Calculated properties

When the ligand transfer F* + HI → I* + HF, which hands I to a top Si atom (originally bonded to 3 O and 1 F) on amorphous SiO₂ film surface carrying 4.1 fluorine atoms per nm² (1.45 nm² cell) is calculated with RPBE//r2SCAN+rVV10 (remark: not checked against measurements; one patch of a glass that a learned potential made; the surface is metastable, as it has a lower form), the adsorption energy before reaction (negative if bound) is 0.42 eV, the reaction energy (from the separated reactants to the separated products) is 0.73 eV, the reaction energy (from the separated reactants to the adsorbed products, before desorption) is 0.75 eV and the desorption energy of the gaseous product is -0.02 eV.